DFT results

PET-OMat-S (machine-learned potential) gives a (100) slab of CoTiZrSi2 (I-4m2, tetragonal) (5.7 Å thick) a surface energy of 1.87 J/m².

revPBE predicts that tetragonal HfSrO3 has a volume of 14.3 Å³ per atom.

r²SCAN+rVV10 gives a sheet of WSTe (P6_3mc, hexagonal) (2 ML) a computed band gap of 0.15 eV.

DFT (LDA) predicts that a (010) slab of AlB3N2P2 (Cm, monoclinic) (7.6 Å thick) has an ionization energy of 5.09 eV.